Calculated properties

Formula; Space group; Method; Result
orthorhombic CuInSn2Se5; Cmc21, no. 36; r2SCAN+rVV10; formation energy -0.38 eV per atom
Ta3RuB7; Cmcm; DFT (r2SCAN); states at the Fermi level 0.21 per eV per atom
monoclinic Na3Y2PaSe6; C2/m, no. 12; r2SCAN+rVV10; "mean Bader charge (Na) 0.86 e; mean Bader charge (Y) 1.90 e; mean Bader charge (Pa) 1.99 e; mean Bader charge (Se) -1.39 e"
monoclinic Ca3GdTi4O12; Pm, no. 6; r2SCAN+U; volume 11.3 Å³ per atom
triclinic LiMnO(PO4); P-1, no. 2; r2SCAN+U; "elastic constant (C24) 23.2 GPa; elastic constant (C25) 0.1 GPa; elastic constant (C26) -10.7 GPa; elastic constant (C34) -12.5 GPa; elastic constant (C35) -30.9 GPa; elastic constant (C36) 4.1 GPa"
MgHf2Ga9; P4/mmm; DFT (r2SCAN); "interband ε2 (3 eV) 17; interband ε2 (5 eV) 7.9"
triclinic YbMoO4Cl; P-1, no. 2; DFT (r2SCAN); "elastic constant (C11) 99.2 GPa; elastic constant (C12) 68.9 GPa; elastic constant (C13) 36.6 GPa; elastic constant (C22) 133 GPa; elastic constant (C23) 42.7 GPa; elastic constant (C33) 98.2 GPa"
rhombohedral AgIn(SeO4)2; R-3, no. 148; DFT (r2SCAN); "mean Bader basin volume (Ag) 19.9 Å³; mean Bader basin volume (In) 11.4 Å³; mean Bader basin volume (Se) 8.0 Å³; mean Bader basin volume (O) 14.0 Å³"
hexagonal HfRhIn; P-62m, no. 189; DFT (r2SCAN); "mean Bader charge (Hf) 1.59 e; mean Bader charge (Rh) -1.51 e; mean Bader charge (In) -0.07 e"
monoclinic AgMgCl4; P21/c, no. 14; r2SCAN+rVV10; formation energy -1.38 eV per atom
trigonal PbPtNpO6; P-31c, no. 163; DFT (r2SCAN); electron effective mass 11.00 electron masses
tetragonal BaRuRhGe2; I-4m2, no. 119; DFT (r2SCAN); "quadrupole coupling size (Ru) 30.3 MHz; highest NQR line (Ru) 9.10 MHz; field gradient Vzz (Rh) 3.82 ×10²¹ V/m²; field gradient's asymmetry (Rh) 0.00; field gradient Vzz (Ge) 7.34 ×10²¹ V/m²; field gradient's asymmetry (Ge) 0.61"